compound & space group & functional & result & measured \\
\hline
Rb$_3$BiF$_6$ (rubidium bismuth fluoride) & R3, #146 & HSE & calculated least direct gap 6.28 eV & - \\
SbTeI & P3m1 & HSE & calculated least direct gap 1.24 eV & - \\
Fr4IBr3 & Im-3m & HSE & calculated least direct gap 4.78 eV & - \\
RbVF$_3$ (rubidium vanadium fluoride) & P6$_3$/mmc, #194 & HSE & calculated least direct gap 3.52 eV; density 3.72 g/cm³ & - \\
Cs$_2$GeClF$_5$ & I4mm, #107 & HSE & calculated least direct gap 6.46 eV & - \\
K2Ti4F13 & I4mm & r²SCAN+U & calculated least direct gap 0.43 eV & - \\
Ca$_3$BiO$_3$Br$_3$ & R3m, #160 & HSEsol & calculated least direct gap 5.43 eV; density 4.92 g/cm³; energy above competing phases -20 meV/atom & - \\
CsYW$_2$O$_8$ (cesium yttrium tungsten oxide) & P2/c, #13 & HSE & calculated least direct gap 5.36 eV; density 5.99 g/cm³; energy above competing phases 14 meV/atom & - \\
PdPtI$_4$ (palladium platinum iodide) & C2/c, #15 & HSE & calculated least direct gap 1.73 eV & - \\
Na$_2$MnF$_5$ (sodium manganese fluoride) & C2/c, #15 & r²SCAN+U & calculated least direct gap 2.37 eV & - \\
CuAlSnS$_4$ (copper aluminum tin sulfide) & I$\bar{4}$, #82 & HSE & calculated least direct gap 2.30 eV & - \\
KCl3 & P2/m & HSE & calculated least direct gap 3.21 eV & - \\
K$_2$Pb$_2$Ge$_2$O$_9$ & Cmcm, #63 & r²SCAN & calculated least direct gap 1.88 eV & - \\
platinic oxide & I4$_1$/amd, #141 & HSE06+D3 & calculated least direct gap 0.84 eV; density 10.58 g/cm³; energy above competing phases 339 meV/atom & PtO2 (phase not stated): density 10200 kg/m³ (298 K) \\
Li3Co2(PO4)(P2O7) & P1 & r²SCAN+U & calculated least direct gap 3.62 eV & - \\
Y2BrCl5 & Amm2 & HSE & calculated least direct gap 4.39 eV & - \\
cesium fluorosulfonate & Cc, #9 & HSE & calculated least direct gap 7.16 eV; density 3.25 g/cm³; energy above competing phases -113 meV/atom & - \\
Au$_3$Se$_2$Br & Cmcm, #63 & HSE & calculated least direct gap 1.78 eV & - \\
LiAlTe2 & I-42d & r²SCAN+rVV10 & calculated least direct gap 2.67 eV & - \\
Sr$_4$SiI$_4$ & P2$_1$/m, #11 & HSE & calculated least direct gap 0.98 eV & - \\
rhombohedral KZn4P3 & R-3m & r²SCAN+rVV10 & calculated least direct gap 0.95 eV & - \\
PHF2 & P-1 & HSE & calculated least direct gap 4.14 eV & - \\
ordered PbHf$_{0.5}$Ti$_{0.5}$O$_3$ & Cm, #8 & HSE & calculated least direct gap 3.90 eV; density 8.97 g/cm³; energy above competing phases 31 meV/atom & - \\
SnP$_7$ (tin phosphide) & R$\bar{3}$, #148 & HSE & calculated least direct gap 2.30 eV & - \\